Calculated properties

| Crystal | System | Functional | Remark | Result |
|---|---|---|---|---|
| a free-standing (111) film of 5 cation layers cut from polar orthorhombic (Pca21) HfO2 | polar axis c, at +3% biaxial strain, bare | one-shot HSE06 on r2SCAN+rVV10 orbitals and geometries | not checked against measurements; the k-mesh can miss a band edge | ionisation energy EI on the P+ side 6.89 eV; IP on the negative side of the polarization 7.70 eV; electron affinity (EA) on the face with positive polarisation charge 2.00 eV; electron affinity (negative polarization face) 2.81 eV; theoretical bandgap energy (counting any surface states) 4.89 eV |
| a free-standing (010) film of 6 cation layers cut from monoclinic (P21/c) Hf0.5Zr0.5O2 | Hf and Zr in alternate planes, with 1 × (O replaced by 2 Cl) on each face per 27 Å² cell | one-shot HSE06 on r2SCAN+rVV10 orbitals and geometries | not checked against measurements; the k-mesh can miss a band edge | E_vac − E_VBM at the surface with the higher E_vac 8.49 eV; IP (surface with the lower vacuum level) 8.09 eV; electron affinity Eea of the termination with the higher vacuum energy 3.81 eV; EEA on the low-vacuum-level side of the slab 3.41 eV; theoretical bandgap energy (counting any surface states) 4.68 eV |
| a free-standing (110) film of 8 cation layers cut from monoclinic (P21/c) ZrO2 | with 1 NH3 taken up on each face per 39 Å² cell | one-shot HSE06 on r2SCAN+rVV10 orbitals and geometries | this method missed its lab check; sensitive to the arrangement of H; the k-mesh can miss a band edge | ionisation energy from the bulk band edge (mean of both faces) 5.61 eV |